ferroelectric o-phase (Pca21) Hf0.5Zr0.5O2 (111) layer between two grounded Ru (0001) contacts, 6 cation planes thick, ordered alloy, hcp Ru strained to fit the film, abrupt single-domain model, polarization counted from cubic fluorite, polarized from bottom to top, with one added H atom just under cation plane 6 from the bottom (by its place in the cubic fluorite), one per 45 Å², neutral cell; LDA on r2SCAN+rVV10 geometries (remark: not checked against measurements); formation energy of the added H (relative to H2 at 0 K, uncorrected) 0.19 eV